Simulation summary

formula	theory	remark	energy per unit area to cleave the defect-free crystal along the boundary planes [J m⁻²]
[12̄10] symmetric tilt grain boundary with (101̄6) boundary plane in hcp Ti	r²SCAN	not checked against measurements	4.27